The reaction N-Zr(C5H5)(NMe2)2* + NH3 + NH3 → N-Zr(C5H5)(NH2)(NMe2)* + HNMe2 + NH3 (co-reactant's ligand exchange; following N-H* + ZrCp(NMe2)3 → N-Zr(C5H5)(NMe2)2* + HNMe2; the grafted Zr is bonded to one NH of the surface) on β-Si3N4(0001) surface with 6.0 NH2/nm² and 6.0 NH/nm² (cell area 1.50 nm²) was studied in r²SCAN+rVV10, where its length of the new Zr-N bond in the product equals 2.06 Å.